Calculated properties

According to TASK, VS2 (space group Pa-3) (spins parallel) has a total magnetic moment per atom of 1.00 μ_B/atom.
At the DFT-r2SCAN level, U2RhIn8 (space group P4/mmm) (remark: not the ground state) shows a total magnetic moment per atom of 0.51 μ_B/atom.
At the DFT-PBEsol level, cubic Co1 Eu1 Zn3 (space group Pm3̄m) (at 15 GPa) shows a total magnetic moment per atom of 1.36 μ_B/atom.
At the DFT-r2SCAN level, tetragonal Ca2 Li1 O6 Ru1 (space group I4/m) (-0.8% axial strain in the [110] direction) shows a total magnetic moment per atom of 0.10 μ_B/atom.
According to DFT-HSE06, Mn7Al2O6 (space group C2/m) has a total magnetic moment per atom of 2.10 μ_B/atom.
According to DFT-HSE06, rhombohedral Ba1 Ni1 O8 Te2 (space group R3̄) (magnetic ordering: UUD) has a total magnetic moment per atom of 0.06 μ_B/atom.
According to LAK, cubic Fe1 In1 Ru1 V1 (space group F4̄3m) (in the TaRuFeIn lattice) (remark: doubtful) has a total magnetic moment per atom of 0.50 μ_B/atom.
According to DFT-PBEsol, cubic Ti (space group Pm3̄n) has a total magnetic moment per atom of 0.32 μ_B/atom.
According to DFT-PBEsol, tetragonal Mn1 Pd2 Pt9 (space group P4/mmm) (remark: doubtful) has a total magnetic moment per atom of 0.34 μ_B/atom.
At the LDA (VWN) level, cubic Co1 Ti1 (space group Pm3̄m) (biaxially strained by +2% in the (110) plane, cell otherwise fixed) shows a total magnetic moment per atom of 0.12 μ_B/atom.
At the OFR2 level, Li2MoF6 (space group P312) (-0.5% biaxial strain in the (0001) plane) shows a total magnetic moment per atom of 0.22 μ_B/atom.
At the DFT-PBEsol level, orthorhombic Co1 Fe5 Pt6 (space group Immm) shows a total magnetic moment per atom of 1.53 μ_B/atom.